Simulation summary

According to r2SCAN+rVV10, the reaction TaCl5 → TaCl4* + Cl* at a full inhibitor layer of butanethiol (bound by BuSH → C4H9* + S* + ½ H2; 2.7 per nm²), less one molecule per cell, on bare W(110) (1.48 nm² cell) (remark: an unconfirmed saddle; the inhibitors move aside, over an unknown barrier) has a dTS(Ta–Cl), reacting atoms of 3.69 angstrom, a dTS(Ta–W), reacting atoms of 2.73 angstrom and a dTS(Cl–W), reacting atoms of 2.52 angstrom.